First-principles data

Calculations on SnPbSb2Te2 (space group No. 156) with HSE06 hybrid DFT (remark: without spin-orbit coupling) yield a calculated band gap of 0.32 eV. Calculations on pyrochlore Pb2Ta2O7 (space group Fd-3m) with r2SCANh yield a calculated band gap of 2.50 eV. Calculations on CuBS (space group No. 160) with r2SCAN+D4 yield a calculated band gap of 0.42 eV. With HSE06 hybrid DFT, we obtain for GaGeAsTe (space group No. 160) a calculated band gap of 0.57 eV. Calculations on AlGeSi3Te (space group R-3m) with HSE06 hybrid DFT yield a calculated band gap of 1.30 eV. With r2SCAN meta-GGA, we obtain for Al2MgSiN4 (space group No. 121) a calculated band gap of 3.81 eV. With r2SCANh, we obtain for ordered Rb0.5K0.5HgSbTe2.5Se0.5 (space group No. 31) a calculated band gap of 1.52 eV. Calculations on pyrite-type CdS2 (space group No. 205) with HSE06 hybrid DFT yield a calculated band gap of 2.22 eV. Calculations on SiB8O8F12 (space group P1) with GW (G0W0 from r2SCAN) yield a calculated band gap of 13.26 eV. With HSEsol, we obtain for Cd5MgSi6P12 (space group No. 1) a calculated band gap of 2.30 eV. With HSE06 hybrid DFT, we obtain for ordered GaSb0.5P0.5 (space group No. 122) a calculated band gap of 1.62 eV. Calculations on tungsten rhenium silicide (WRe2Si) (space group No. 225) with HSE06 hybrid DFT yield a calculated band gap of 0.00 eV. Calculations on Nb2GeSi2As (space group No. 99) with r2SCAN meta-GGA yield a calculated band gap of 0.00 eV. Calculations on geversite (PtSb2) with r2SCAN+rVV10 yield a calculated band gap of 0.00 eV. When it is measured, the band gap is 0.11 eV (single crystal, thermal gap, resistivity). Calculations on B2OS2 (space group No. 164) with HSE06 hybrid DFT yield a calculated band gap of 4.20 eV. With r2SCAN+rVV10, we obtain for RbB18N18(N3) (space group Pm) a calculated band gap of 3.96 eV.